DFT results

We ran LAK on r2SCAN geometries on an In atom (bonded to 5 O at 2.10 to 2.13 Å) in a-In–Ga–Zn–O with cation ratio In:Ga:Zn = 3:1:2 (defect-free quenched configuration #4) (remark: such values missed their lab check, which had only other elements; a learned potential made the glass) and found that its quadrupole coupling C_Q of ¹¹⁵In is 306 MHz.
We ran HSE06 on r2SCAN geometries on an In atom (bonded to 4 O and 1 H; to 5 O without the defect; 2.09 Å from the defect) at an O vacancy holding one H (charge -1; as H on metal; the missing O was bonded to 1 In and 2 Zn; nearest metals In at 1.7 Å, Zn at 1.8 Å, Zn at 1.9 Å, Zn at 2.5 Å and Zn at 3.2 Å) in amorphous InGaZnO4 of low density (5.24 g/cm³) (remark: such values missed their lab check, which had only other elements; a learned potential made the glass; metals trap two of the electrons, and in HSE06 such forms are almost never as stable as charge +1) and found that its quadrupole coupling C_Q of ¹¹⁵In is -242 MHz.
We ran DFT-r2SCAN on an In atom (bonded to 5 O; 2.55 Å from the defect) at interstitial H (charge -1; as a hydroxyl; nearest metals In at 2.4 Å, In at 2.4 Å, In at 2.5 Å, In at 2.9 Å and Ga at 3.0 Å) in a-In–Ga–Zn–O with cation ratio In:Ga:Zn = 4:1:1 (remark: such values missed their lab check, which had only other elements; a learned potential made the glass; metals trap two of the electrons, and in HSE06 such forms are almost never as stable as charge +1; includes a lasting rearrangement of the glass) and found that its quadrupole coupling C_Q of ¹¹⁵In is 297 MHz and its field-gradient asymmetry η is 0.12.
When an In atom (bonded to 5 O and 1 H; to 6 O without the defect; 2.25 Å from the defect) at an O vacancy holding two H (charge +2; as one H on metal and a hydroxyl; the missing O was bonded to 4 In; nearest metals In at 2.0 Å, In at 2.3 Å, In at 2.4 Å, In at 3.0 Å and In at 3.7 Å) in amorphous In2O3 is calculated with HSE06 on r2SCAN geometries (remark: such values missed their lab check, which had only other elements; a learned potential made the glass; the sign means little, as η is near 1), the quadrupole coupling C_Q of ¹¹⁵In is -274 MHz.
We ran HSE06 on r2SCAN geometries on an In atom (bonded to 4 O; 3.77 Å from the defect) at an O vacancy (charge 0; the missing O was bonded to 2 In, 1 Ga and 1 Zn; nearest metals Zn at 1.4 Å, In at 2.3 Å, In at 2.4 Å, Ga at 2.4 Å and Zn at 3.5 Å) in a-In–Ga–Zn–O with cation ratio In:Ga:Zn = 2:1:1 (remark: such values missed their lab check, which had only other elements; a learned potential made the glass; it may ionize in a larger cell) and found that its quadrupole coupling C_Q of ¹¹⁵In is -234 MHz.
When an In atom (bonded to 6 O; 3.33 Å from the defect) at interstitial H (charge -1; as a hydroxyl; nearest metals Ga at 2.3 Å, In at 2.4 Å, In at 2.6 Å, Zn at 2.7 Å and In at 2.9 Å) in a-In–Ga–Zn–O with cation ratio In:Ga:Zn = 2:1:2 is calculated with DFT-r2SCAN (remark: such values missed their lab check, which had only other elements; a learned potential made the glass; metals trap two of the electrons, and in HSE06 such forms are almost never as stable as charge +1; the sign means little, as η is near 1), the quadrupole coupling C_Q of ¹¹⁵In is -151 MHz and the field-gradient asymmetry η is 0.97.
When an In atom (bonded to 5 O at 2.09 to 2.25 Å) in a-In–Ga–Zn–O with cation ratio In:Ga:Zn = 3:1:1 (defect-free quenched configuration #3) is calculated with DFT-r2SCAN (remark: such values missed their lab check, which had only other elements; a learned potential made the glass), the quadrupole coupling C_Q of ¹¹⁵In is -192 MHz and the field-gradient asymmetry η is 0.84.
When an In atom (bonded to 5 O; 2.40 Å from the defect) at interstitial H (charge -1; as a hydroxyl; nearest metals Zn at 2.1 Å, In at 2.4 Å, Zn at 2.5 Å, Zn at 2.6 Å and Zn at 2.9 Å) in a-In–Ga–Zn–O with cation ratio In:Ga:Zn = 5:1:6 is calculated with LAK on r2SCAN geometries (remark: such values missed their lab check, which had only other elements; a learned potential made the glass; the structure isn't a minimum in HSE06; it may ionize in a larger cell; metals trap two of the electrons, and in HSE06 such forms are almost never as stable as charge +1; includes a lasting rearrangement of the glass), the quadrupole coupling C_Q of ¹¹⁵In is 241 MHz.
When an In atom (bonded to 5 O; 3.18 Å from the defect) at interstitial H (charge +1; as a hydroxyl; nearest metals In at 2.6 Å, In at 2.6 Å, In at 3.0 Å, In at 3.1 Å and In at 3.2 Å) in amorphous In-Ga-Zn oxide (In:Ga:Zn = 10:1:1) is calculated with DFT-r2SCAN (remark: such values missed their lab check, which had only other elements; a learned potential made the glass; includes a lasting rearrangement of the glass), the quadrupole coupling C_Q of ¹¹⁵In is -74 MHz and the field-gradient asymmetry η is 0.71.
When an In atom (bonded to 6 O; 2.65 Å from the defect) at interstitial H (charge +1; as a hydroxyl; nearest metals Zn at 2.4 Å, In at 2.6 Å, In at 2.7 Å, Zn at 2.8 Å and Ga at 2.9 Å) in amorphous In-Ga-Zn oxide (In:Ga:Zn = 2:2:1) is calculated with LAK on r2SCAN geometries (remark: such values missed their lab check, which had only other elements; a learned potential made the glass), the quadrupole coupling C_Q of ¹¹⁵In is -243 MHz.
When an In atom (bonded to 5 O; to 4 O without the defect; 2.67 Å from the defect) at interstitial H (charge +1; as a hydroxyl; nearest metals Zn at 2.5 Å, Zn at 2.5 Å, In at 2.7 Å, Zn at 2.7 Å and In at 3.0 Å) in amorphous In-Ga-Zn oxide (In:Ga:Zn = 2:1:3) is calculated with LAK on r2SCAN geometries (remark: such values missed their lab check, which had only other elements; a learned potential made the glass), the quadrupole coupling C_Q of ¹¹⁵In is -240 MHz.
We ran DFT-r2SCAN on an In atom (bonded to 5 O; 3.94 Å from the defect) at an O vacancy holding one H (charge -1; as H on metal; the missing O was bonded to 3 In and 1 Zn; nearest metals In at 1.7 Å, Zn at 2.1 Å, In at 2.5 Å, In at 2.6 Å and In at 3.4 Å) in a-In–Ga–Zn–O with cation ratio In:Ga:Zn = 5:1:3 (remark: such values missed their lab check, which had only other elements; a learned potential made the glass; it may ionize in a larger cell; metals trap two of the electrons, and in HSE06 such forms are almost never as stable as charge +1) and found that its quadrupole coupling C_Q of ¹¹⁵In is -122 MHz and its field-gradient asymmetry η is 0.34.